Y2SmNa3S6 [C2/m] was studied in r2SCAN shifted to the HSE06 gap (remark: 4f levels left out), where its onset of direct absorption at 1 per μm equals 3.97 eV, its calculated onset above band gap equals 0.76 eV, its onset of direct absorption at 10 per μm equals 4.03 eV, its direct absorption at 589 nm equals 0.00 per μm and its efficiency of an ideal solar cell 0.5 μm thick by direct absorption equals 0.1 %.
Within r2SCAN+rVV10 shifted to the HSE06 gap, DyCsS2 [R-3m] (remark: 4f levels left out) is found to have an onset of direct absorption at 1 per μm of 3.62 eV, a calculated onset above band gap of 0.63 eV, an onset of direct absorption at 10 per μm of 3.77 eV, a direct absorption at 589 nm of 0.00 per μm and an efficiency of an ideal solar cell 0.5 μm thick by direct absorption of 0.6 %.
Within r2SCAN shifted to the HSE06 gap, PbFeIO6 [P312] is found to have an onset of direct absorption at 1 per μm of 3.00 eV, a calculated onset above band gap of 0.31 eV, an onset of direct absorption at 10 per μm of 4.23 eV, a direct absorption at 589 nm of 0.00 per μm and an efficiency of an ideal solar cell 0.5 μm thick by direct absorption of 4.2 %.
Within r2SCAN+rVV10 shifted to the HSE06 gap, C2H6N8O5 [P-1] is found to have an onset of direct absorption at 1 per μm of 4.99 eV, a calculated onset above band gap of 0.08 eV, an onset of direct absorption at 10 per μm of 5.08 eV, a direct absorption at 589 nm of 0.00 per μm and an efficiency of an ideal solar cell 0.5 μm thick by direct absorption of 0.0 %.
PdC6N4H8Cl2 [P-1] was studied in r2SCAN+rVV10 shifted to the HSE06 gap, where its onset of direct absorption at 1 per μm equals 4.07 eV, its calculated onset above band gap equals 0.35 eV, its onset of direct absorption at 10 per μm equals 5.69 eV, its direct absorption at 589 nm equals 0.00 per μm and its efficiency of an ideal solar cell 0.5 μm thick by direct absorption equals 0.1 %.
NbN2F5 [Imm2] was studied in r2SCAN+rVV10 shifted to the HSE06 gap, where its onset of direct absorption at 1 per μm equals 7.53 eV, its calculated onset above band gap equals 0.30 eV, its onset of direct absorption at 10 per μm equals 7.72 eV, its direct absorption at 589 nm equals 0.00 per μm and its efficiency of an ideal solar cell 0.5 μm thick by direct absorption equals 0.0 %.
Rb3LiMg2Cl8 [P-3m1] was studied in r2SCAN+rVV10 shifted to the HSE06 gap, where its onset of direct absorption at 1 per μm equals 6.57 eV, its calculated onset above band gap equals 0.17 eV, its onset of direct absorption at 10 per μm equals 7.30 eV, its direct absorption at 589 nm equals 0.00 per μm and its efficiency of an ideal solar cell 0.5 μm thick by direct absorption equals 0.0 %.
Within r2SCAN shifted to the HSE06 gap, NaLa2TaO6 [P21/c] is found to have an onset of direct absorption at 1 per μm of 5.96 eV, a calculated onset above band gap of 0.26 eV, an onset of direct absorption at 10 per μm of 6.22 eV, a direct absorption at 589 nm of 0.00 per μm and an efficiency of an ideal solar cell 0.5 μm thick by direct absorption of 0.0 %.
Within r2SCAN shifted to the HSE06 gap, SnBaPoO6 [P312] is found to have an onset of direct absorption at 1 per μm of 3.58 eV, a calculated onset above band gap of 0.46 eV, an onset of direct absorption at 10 per μm of 3.84 eV, a direct absorption at 589 nm of 0.00 per μm and an efficiency of an ideal solar cell 0.5 μm thick by direct absorption of 1.3 %.
Within r2SCAN+U+rVV10 shifted to the HSE06 gap, Rb3W2Cl9 [P63/mmc] is found to have an onset of direct absorption at 1 per μm of 3.21 eV, a calculated onset above band gap of 0.11 eV, an onset of direct absorption at 10 per μm of 3.40 eV, a direct absorption at 589 nm of 0.00 per μm and an efficiency of an ideal solar cell 0.5 μm thick by direct absorption of 2.6 %.
ZrYF7 [P2_1] was studied in r2SCAN shifted to the HSE06 gap, where its onset of direct absorption at 1 per μm equals 8.65 eV, its calculated onset above band gap equals 0.23 eV, its onset of direct absorption at 10 per μm equals 8.76 eV, its direct absorption at 589 nm equals 0.00 per μm and its efficiency of an ideal solar cell 0.5 μm thick by direct absorption equals 0.0 %.
Within r2SCAN shifted to the HSE06 gap, RbTeF5 [Pnma] is found to have an onset of direct absorption at 1 per μm of 6.72 eV, a calculated onset above band gap of 0.08 eV, an onset of direct absorption at 10 per μm of 7.03 eV, a direct absorption at 589 nm of 0.00 per μm and an efficiency of an ideal solar cell 0.5 μm thick by direct absorption of 0.0 %.